Calculated properties

Compound, Space group, Case, experimental value, Functional, Remark, Result
ε-TiH2, I4/mmm, "(101) surface, 12.6 Å film", -, DFT (PBEsol), -, D(E) averaged from about 0.2 eV below to about 0.2 eV above EF 0.507 states/eV per atom
ordered Sb2Se1.5Te1.5, No. 6, -, Sb2Se1.5Te1.5 (alloy): optical gap 0.09 eV (optical properties), hybrid DFT (HSE06), -, computed energy band gap 0.4 eV
ordered Ga0.5Al0.5P, No. 160, "substitutional cadmium on the aluminum site (site 2 of 2), 1 in 8", -, DFT (r2SCAN), "doubtful: the moment doesn't fit the electron count, so bands are partly filled on this k-mesh", cell spin magnetic moment 0.555 Bohr magnetons; largest atomic spin magnetic moment 0.074 Bohr magnetons
Mg2HgS2Se, P3m1, "Sb substituting for Se, 1 in 4", -, TPSS, doubtful: it includes the strain energy of another functional's geometry, energy of substitution 1.6 eV
barium aluminum tantalate, No. 123, "substitutional lead on the aluminum site, 1 in 4", -, DFT (PBE), -, cell parameter a 4.057 Å; lattice constant c 8.721 Å; average of the 6 shortest interatomic distances from the doping site 2.339 Å; relative variation of the volume per atom 9.101 %
ordered AlP0.5As0.5, No. 115, "neutral aluminum on the arsenic site, 32-atom cell", -, DFT (PBE), -, cell spin magnetic moment 1.996 Bohr magnetons; largest atomic spin magnetic moment 0.757 Bohr magnetons
FeLiP, No. 129, "substitutional antimony on the phosphorus site, 1 in 8", -, DFT (LDA), doubtful, D(E) averaged from about 0.4 eV below to about 0.4 eV above EF 0.510 states/eV per atom
magnesium titanium trioxide, No. 12, "(0 0 1) face, 6.4 Å film", -, DFT (r2SCAN), -, EA 3.6 eV
Ni4Rh, No. 71, -, -, DFT (PBE), doubtful: it includes the strain energy of another functional's geometry, formation energy from the elements 0.0 eV atom⁻¹
NiBaS2, No. 129, -, -, DFT (PBE), -, D(E) averaged from about 0.4 eV below to about 0.4 eV above EF 0.569 states/eV per atom
Hf3SeS5, P31m, -, -, PBE+D3(BJ), -, "mh* (harmonic average over directions) 0.593 mₑ; arithmetic mean of the Voigt and Reuss shear moduli 27.60 GPa; Hill-averaged Young's modulus 66.68 GPa; highest zone-center phonon frequency of the computed cell 321.9 cm^-1; energy of mixing ΔE_mix (reference states: HfSe2 and HfS2, both in space group P-3m1) 1.308 meV/atom; polycrystalline Poisson's ratio ν (Hill average) 0.208"
zinc tin trioxide, No. 155, "neutral missing zinc atom, 40-atom cell, from the pure elements", -, DFT (PBE), doubtful: it includes the strain energy of another functional's geometry, energy of formation 6.2 eV
AlIn2PAs2, No. 8, "(0 1 0) face, 6.3 Å film", -, PBE0@PBE, -, ionization potential (IP) 6.0 eV
SnZrS4, No. 10, "two-dimensional (2D) nanosheet, 2 layers", -, optB86b-vdW, -, EA 6.5 eV
fcc cobalt metal, -, "(0 0 1) face, 20.8 Å film", -, WC, -, magnetization M 1.6 μB/atom
ordered ZnS0.5Se0.5, No. 156, "(11-20) face, 5.9 Å film", -, HSE06+D3(BJ)-ATM, -, computed Eg^dir 3.398 eV
MnNa2Cl4, No. 55, "(0 1 0) face, 12.0 Å film", -, SevenNet-0 (machine-learned potential), -, surface energy per unit area 0.2 J m⁻²
Bi3Se4, No. 166, "two-dimensional (2D) nanosheet, 2 layers", -, r²SCAN+rVV10, -, work function φ 4.6 eV
MoW2Ta2, No. 107, "substitutional niobium on the tantalum site (next to 4 Mo, 5 Ta and 5 W), under +3% of biaxial strain in the (001) plane, 10% Nb", -, DFT (PBE), -, D(E) averaged from about 0.4 eV below to about 0.4 eV above EF 0.590 states/eV per atom
Ga3PAs2, No. 31, "(1 0 0) face, 5.9 Å film", -, PET-MAD-S 1.6+D3(BJ) (machine-learned potential), -, surface energy per unit area 0.9 J m⁻²
AlIn2Cu3O6, No. 12, -, -, DFT (PBEsol), -, θD from the mean sound velocity 403.3 K
Ti2CN, No. 166, "neutral interstitial hydrogen atom, 28-atom cell", -, DFT (PBEsol), -, D(E) averaged from about 0.4 eV below to about 0.4 eV above EF 0.318 states/eV per atom
Ni2FeMn, No. 99, "(1 1 0) face, 3.5 Å film", -, DFT (PBE), -, mean nearest-neighbour (NN) spacing 2.424 Å; z_max − z_min of the slab's atomic positions 2.094 Å; shortest interatomic contact 2.388 Å
AlAg3, Pm-3m, "neutral Al-on-Ag antisite, 32-atom cell, Al-rich", -, PBE+D3(BJ), doubtful: it includes the strain energy of another functional's geometry, energy of formation 0.0 eV